DFT results

We ran scalar-relativistic r2SCAN on an isolated pair of neutral Sr and Sb atoms (lowest electronic state found, spin-unrestricted) and found that its net unpaired electron count at an internuclear distance of 1.3 Å is 1, its net unpaired electron count at an internuclear distance of 1.4 Å is 1, its net unpaired electron count at an internuclear distance of 1.5 Å is 1, its net unpaired electron count at an internuclear distance of 1.6 Å is 1, its net unpaired electron count at an internuclear distance of 1.8 Å is 1 and its net unpaired electron count at an internuclear distance of 2 Å is 1.

When a free pair of neutral vanadium and selenium atoms (spin treatment: unrestricted, state: lowest found) is calculated with scalar-relativistic ωB97M-V (remark: unlike r2SCAN's), the net unpaired electron count at an internuclear distance of 1 Å is 1, the net unpaired electron count at an internuclear distance of 1.2 Å is 3, the net unpaired electron count at an internuclear distance of 1.4 Å is 1, the net unpaired electron count at an internuclear distance of 1.5 Å is 1 and the net unpaired electron count at an internuclear distance of 1.6 Å is 1.

We ran scalar-relativistic ωB97M-V on a free pair of neutral sulfur and chromium atoms (spin treatment: unrestricted, state: lowest found) (remark: unlike r2SCAN's) and found that its net unpaired electron count at an internuclear distance of 0.4 Å is 0.00, its net unpaired electron count at an internuclear distance of 0.8 Å is 2, its net unpaired electron count at an internuclear distance of 0.9 Å is 2, its net unpaired electron count at an internuclear distance of 1 Å is 4, its net unpaired electron count at an internuclear distance of 1.2 Å is 2 and its net unpaired electron count at an internuclear distance of 1.4 Å is 2.

We ran scalar-relativistic LDA on a free pair of neutral manganese and silver atoms (spin treatment: unrestricted, state: lowest found) (remark: unlike r2SCAN's) and found that its net unpaired electron count at an internuclear distance of 1.5 Å is 4.

We ran scalar-relativistic r2SCAN on an isolated pair of neutral Mo and Sb atoms (lowest electronic state found, spin-unrestricted) and found that its net unpaired electron count at an internuclear distance of 0.35 Å is 3, its net unpaired electron count at an internuclear distance of 0.4 Å is 1, its net unpaired electron count at an internuclear distance of 0.45 Å is 1, its net unpaired electron count at an internuclear distance of 0.5 Å is 7, its net unpaired electron count at an internuclear distance of 0.6 Å is 1 and its net unpaired electron count at an internuclear distance of 0.7 Å is 1.

When a free pair of neutral cobalt and strontium atoms (spin treatment: unrestricted, state: lowest found) is calculated with scalar-relativistic ωB97M-V (remark: unlike r2SCAN's), the net unpaired electron count at an internuclear distance of 2.2 Å is 3.

We ran scalar-relativistic r2SCAN on a free pair of neutral nickel and tantalum atoms (spin treatment: unrestricted, state: lowest found) and found that its net unpaired electron count at an internuclear distance of 0.8 Å is 3, its net unpaired electron count at an internuclear distance of 0.9 Å is 3, its net unpaired electron count at an internuclear distance of 1 Å is 3, its net unpaired electron count at an internuclear distance of 1.1 Å is 3, its net unpaired electron count at an internuclear distance of 1.2 Å is 3 and its net unpaired electron count at an internuclear distance of 1.3 Å is 3.

We ran scalar-relativistic Hartree-Fock on a free pair of neutral gallium and molybdenum atoms (spin treatment: unrestricted, state: lowest found) (remark: unlike r2SCAN's) and found that its net unpaired electron count at an internuclear distance of 1.2 Å is 3, its net unpaired electron count at an internuclear distance of 1.8 Å is 5 and its net unpaired electron count at an internuclear distance of 2.4 Å is 7.

When a free pair of neutral carbon and scandium atoms (spin treatment: unrestricted, state: lowest found) is calculated with scalar-relativistic CCSD(T) (remark: unlike r2SCAN's), the net unpaired electron count at an internuclear distance of 0.15 Å is 3 and the net unpaired electron count at an internuclear distance of 0.2 Å is 1.

We ran scalar-relativistic Hartree-Fock on an isolated pair of neutral Sb and Hg atoms (lowest electronic state found, spin-unrestricted) (remark: unlike r2SCAN's) and found that its net unpaired electron count at an internuclear distance of 2.2 Å is 3.

When a free pair of neutral zinc and osmium atoms (spin treatment: unrestricted, state: lowest found) is calculated with scalar-relativistic r2SCAN, the net unpaired electron count at an internuclear distance of 2.4 Å is 4.

We ran scalar-relativistic LDA on an isolated pair of neutral Ge and Ru atoms (lowest electronic state found, spin-unrestricted) (remark: unlike r2SCAN's) and found that its net unpaired electron count at an internuclear distance of 0.3 Å is 2, its net unpaired electron count at an internuclear distance of 0.5 Å is 0.00, its net unpaired electron count at an internuclear distance of 1.5 Å is 0.00 and its net unpaired electron count at an internuclear distance of 1.6 Å is 0.00.

When an isolated pair of neutral Ni and Hg atoms (lowest electronic state found, spin-unrestricted) is calculated with scalar-relativistic ωB97M-V (remark: unlike r2SCAN's), the net unpaired electron count at an internuclear distance of 0.9 Å is 0.00.

When a free pair of neutral molybdenum and thallium atoms (spin treatment: unrestricted, state: lowest found) is calculated with scalar-relativistic r2SCAN, the net unpaired electron count at an internuclear distance of 2.6 Å is 5.

When a free pair of neutral sodium and nickel atoms (spin treatment: unrestricted, state: lowest found) is calculated with scalar-relativistic r2SCAN, the net unpaired electron count at an internuclear distance of 1 Å is 1, the net unpaired electron count at an internuclear distance of 1.1 Å is 1, the net unpaired electron count at an internuclear distance of 1.2 Å is 1, the net unpaired electron count at an internuclear distance of 1.3 Å is 1, the net unpaired electron count at an internuclear distance of 1.4 Å is 1 and the net unpaired electron count at an internuclear distance of 1.5 Å is 1.

When an isolated pair of neutral Mo and Cs atoms (lowest electronic state found, spin-unrestricted) is calculated with scalar-relativistic Hartree-Fock (remark: unlike r2SCAN's), the net unpaired electron count at an internuclear distance of 1.2 Å is 1, the net unpaired electron count at an internuclear distance of 1.8 Å is 5 and the net unpaired electron count at an internuclear distance of 2 Å is 5.

When a free pair of neutral calcium and niobium atoms (spin treatment: unrestricted, state: lowest found) is calculated with scalar-relativistic PBE0 (remark: unlike r2SCAN's), the net unpaired electron count at an internuclear distance of 0.25 Å is 1 and the net unpaired electron count at an internuclear distance of 1.8 Å is 1.

We ran scalar-relativistic r2SCAN on an isolated pair of neutral Mg and Xe atoms (lowest electronic state found, spin-unrestricted) (remark: spin-contaminated, so the true ground state's may differ) and found that its net unpaired electron count at an internuclear distance of 0.5 Å is 2.

When a free pair of neutral potassium and calcium atoms (spin treatment: unrestricted, state: lowest found) is calculated with scalar-relativistic r2SCAN (remark: spin-contaminated, so the true ground state's may differ), the net unpaired electron count at an internuclear distance of 0.45 Å is 1.

We ran scalar-relativistic LDA on an isolated pair of neutral Kr and Bi atoms (lowest electronic state found, spin-unrestricted) (remark: unlike r2SCAN's) and found that its net unpaired electron count at an internuclear distance of 0.6 Å is 3 and its net unpaired electron count at an internuclear distance of 2.6 Å is 1.

We ran scalar-relativistic r2SCAN on a free pair of neutral zinc and bromine atoms (spin treatment: unrestricted, state: lowest found) and found that its net unpaired electron count at an internuclear distance of 1.2 Å is 1, its net unpaired electron count at an internuclear distance of 1.3 Å is 1, its net unpaired electron count at an internuclear distance of 1.4 Å is 1, its net unpaired electron count at an internuclear distance of 1.5 Å is 1, its net unpaired electron count at an internuclear distance of 1.6 Å is 1 and its net unpaired electron count at an internuclear distance of 1.8 Å is 1.

We ran scalar-relativistic r2SCAN on a free pair of neutral chromium and xenon atoms (spin treatment: unrestricted, state: lowest found) and found that its net unpaired electron count at an internuclear distance of 0.7 Å is 0.00, its net unpaired electron count at an internuclear distance of 0.8 Å is 0.00, its net unpaired electron count at an internuclear distance of 0.9 Å is 0.00, its net unpaired electron count at an internuclear distance of 1 Å is 2, its net unpaired electron count at an internuclear distance of 1.1 Å is 2 and its net unpaired electron count at an internuclear distance of 1.2 Å is 4.

We ran scalar-relativistic r2SCAN on an isolated pair of neutral He and Pt atoms (lowest electronic state found, spin-unrestricted) and found that its net unpaired electron count at an internuclear distance of 2.4 Å is 2 and its net unpaired electron count at an internuclear distance of 2.6 Å is 2.

When a free pair of neutral silver and lutetium atoms (spin treatment: unrestricted, state: lowest found) is calculated with scalar-relativistic r2SCAN, the net unpaired electron count at an internuclear distance of 0.45 Å is 4, the net unpaired electron count at an internuclear distance of 0.5 Å is 4, the net unpaired electron count at an internuclear distance of 0.6 Å is 4, the net unpaired electron count at an internuclear distance of 0.7 Å is 4, the net unpaired electron count at an internuclear distance of 0.8 Å is 2 and the net unpaired electron count at an internuclear distance of 0.9 Å is 2.

We ran scalar-relativistic r2SCAN on a free pair of neutral palladium and iridium atoms (spin treatment: unrestricted, state: lowest found) and found that its net unpaired electron count at an internuclear distance of 0.9 Å is 3, its net unpaired electron count at an internuclear distance of 1 Å is 3, its net unpaired electron count at an internuclear distance of 1.1 Å is 3, its net unpaired electron count at an internuclear distance of 1.2 Å is 3, its net unpaired electron count at an internuclear distance of 1.3 Å is 3 and its net unpaired electron count at an internuclear distance of 1.4 Å is 3.

When a free pair of neutral scandium and rhodium atoms (spin treatment: unrestricted, state: lowest found) is calculated with scalar-relativistic ωB97M-V (remark: unlike r2SCAN's), the net unpaired electron count at an internuclear distance of 0.45 Å is 2 and the net unpaired electron count at an internuclear distance of 0.5 Å is 2.

We ran scalar-relativistic Hartree-Fock on a pair of neutral Sr atoms in vacuum (spin treatment: unrestricted, state: lowest found) (remark: unlike r2SCAN's) and found that its net unpaired electron count at an internuclear distance of 0.3 Å is 2, its net unpaired electron count at an internuclear distance of 0.6 Å is 2, its net unpaired electron count at an internuclear distance of 0.7 Å is 2, its net unpaired electron count at an internuclear distance of 0.8 Å is 2, its net unpaired electron count at an internuclear distance of 1 Å is 2 and its net unpaired electron count at an internuclear distance of 1.1 Å is 6.

We ran scalar-relativistic PBE0 on a free pair of neutral zinc and xenon atoms (spin treatment: unrestricted, state: lowest found) (remark: unlike r2SCAN's) and found that its net unpaired electron count at an internuclear distance of 0.6 Å is 2 and its net unpaired electron count at an internuclear distance of 0.7 Å is 0.00.

When a free pair of neutral argon and osmium atoms (spin treatment: unrestricted, state: lowest found) is calculated with scalar-relativistic r2SCAN, the net unpaired electron count at an internuclear distance of 0.3 Å is 0.00, the net unpaired electron count at an internuclear distance of 0.35 Å is 0.00, the net unpaired electron count at an internuclear distance of 0.4 Å is 0.00, the net unpaired electron count at an internuclear distance of 0.45 Å is 0.00, the net unpaired electron count at an internuclear distance of 0.5 Å is 0.00 and the net unpaired electron count at an internuclear distance of 0.6 Å is 0.00.

When an isolated pair of neutral Tc and Ba atoms (lowest electronic state found, spin-unrestricted) is calculated with scalar-relativistic r2SCAN, the net unpaired electron count at an internuclear distance of 1.4 Å is 1, the net unpaired electron count at an internuclear distance of 1.5 Å is 1, the net unpaired electron count at an internuclear distance of 1.6 Å is 1, the net unpaired electron count at an internuclear distance of 1.8 Å is 1, the net unpaired electron count at an internuclear distance of 2 Å is 1 and the net unpaired electron count at an internuclear distance of 2.2 Å is 3.

We ran scalar-relativistic LDA on an isolated pair of neutral Sb and Bi atoms (lowest electronic state found, spin-unrestricted) (remark: unlike r2SCAN's) and found that its net unpaired electron count at an internuclear distance of 0.6 Å is 2, its net unpaired electron count at an internuclear distance of 0.7 Å is 0.00 and its net unpaired electron count at an internuclear distance of 0.8 Å is 2.

We ran scalar-relativistic MP2 on a free pair of neutral manganese and selenium atoms (spin treatment: unrestricted, state: lowest found) (remark: less sure, as one determinant describes the pair poorly; unlike r2SCAN's) and found that its net unpaired electron count at an internuclear distance of 1.1 Å is 1.